Calculated properties

Formula & Space group & System & Method & Remark & Result \\
\hline
zincblende GaSb & F-43m & Mo(Ga) center, with the pure elements as reservoirs & rev-vdW-DF2 with HSE06 band edges & an unsure finite-size correction; not checked against measurements & midgap formation energy 3.20 eV; most stable charge state with the Fermi level at midgap -1 e \\
alpha-Si3N4 & P31c & Na(Si) center, on the 6c site with 4 N neighbours at a mean 1.74 Å, with the pure elements as reservoirs & r²SCAN with HSE06 band edges & not converged with the cell's size; not checked against measurements & midgap formation energy 5.97 eV; most stable charge state with the Fermi level at midgap -1 e \\
m-HfO2 & - & K(i) center, with the pure elements as reservoirs & HSE & a lower state may be missing; not checked against measurements & midgap formation energy 4.71 eV; most stable charge state with the Fermi level at midgap 1 e; E_f(q = +1, EF = E_VBM) 1.87 eV; E_f(q = 0, EF = E_VBM) 7.11 eV \\
wurtzite GaN & P6_3mc & Gd(Ga) center, with the pure elements as reservoirs & HSE & the guest's 4f shell is frozen; not checked against measurements & midgap formation energy -0.40 eV; most stable charge state with the Fermi level at midgap 0.00 e; E_f(q = 0, EF = E_VBM) -0.40 eV \\
B1 N1 & F-43m & As(B) center, with the pure elements as reservoirs & r²SCAN with HSE06 band edges & an unsure finite-size correction; not checked against measurements & midgap formation energy 9.85 eV; most stable charge state with the Fermi level at midgap 2 e \\
GeSi3 & P-4m2 & Sr on Si's site, an ordered alloy, on the 2g site with 2 Si + 2 Ge neighbours at a mean 2.38 Å, with the pure elements as reservoirs & HSE & not checked against measurements & midgap formation energy 3.17 eV; most stable charge state with the Fermi level at midgap 0.00 e; E_f(q = +1, EF = E_VBM) 2.92 eV; E_f(q = 0, EF = E_VBM) 3.17 eV; E_f(q = -1, EF = E_VBM) 3.80 eV; E_f(q = -2, EF = E_VBM) 4.66 eV \\
monoclinic As2Se3 & - & W(i) center, with the pure elements as reservoirs & HSE & a lower state may be missing; a hybrid suits this metal reservoir poorly; not checked against measurements & midgap formation energy 1.98 eV; most stable charge state with the Fermi level at midgap 0.00 e; E_f(q = +3, EF = E_VBM) 0.05 eV; E_f(q = +1, EF = E_VBM) 1.02 eV; E_f(q = 0, EF = E_VBM) 1.98 eV; E_f(q = -2, EF = E_VBM) 5.09 eV \\
Al7 In1 N8 & Cm & C(In) center, an ordered alloy, with the pure elements as reservoirs & HSE & not checked against measurements & midgap formation energy 2.55 eV; most stable charge state with the Fermi level at midgap 1 e; E_f(q = +1, EF = E_VBM) 0.27 eV; E_f(q = 0, EF = E_VBM) 4.14 eV; E_f(q = -1, EF = E_VBM) 8.07 eV \\
ferroelectric LiNbO3 & R3c & Ta(Nb) center, with the pure elements as reservoirs & rev-vdW-DF2 with HSE06 band edges & not checked against measurements & midgap formation energy -0.65 eV; most stable charge state with the Fermi level at midgap 0.00 e \\
MgAl2O4 spinel & - & B(Al) center, with the pure elements as reservoirs & r²SCAN with HSE06 band edges & not checked against measurements & midgap formation energy 4.50 eV; most stable charge state with the Fermi level at midgap 0.00 e \\
cuprite (Cu2O) & - & F(i) center, with the pure elements as reservoirs & rev-vdW-DF2 with HSE06 band edges & a lower state may be missing; not checked against measurements & midgap formation energy -1.70 eV; most stable charge state with the Fermi level at midgap -1 e \\
AlSb & F-43m & C on Al's site, with the pure elements as reservoirs & rev-vdW-DF2 with HSE06 band edges & not checked against measurements & midgap formation energy 4.35 eV; most stable charge state with the Fermi level at midgap 0.00 e \\
hexagonal CdSe & - & B(Cd) center, with the pure elements as reservoirs & rev-vdW-DF2 with HSE06 band edges & not checked against measurements & midgap formation energy 1.65 eV; most stable charge state with the Fermi level at midgap 1 e \\
YAG (Y3Al5O12) & Ia-3d & As(i) center, with the pure elements as reservoirs & rev-vdW-DF2 with HSE06 band edges & a lower state may be missing; an unsure finite-size correction; not checked against measurements & midgap formation energy 6.30 eV; most stable charge state with the Fermi level at midgap 3 e \\
rhombohedral Sb2Te3 & R-3m & Cl on Te's site, on the 3a site with 6 Sb neighbours at a mean 3.17 Å, with the pure elements as reservoirs & rev-vdW-DF2 with HSE06 band edges & an unsure finite-size correction; not checked against measurements & midgap formation energy -0.79 eV; most stable charge state with the Fermi level at midgap 1 e \\
3C-SiC & F-43m & Sb(C) center, with the pure elements as reservoirs & rev-vdW-DF2 with HSE06 band edges & not converged with the cell's size; not checked against measurements & midgap formation energy 6.45 eV; most stable charge state with the Fermi level at midgap 1 e \\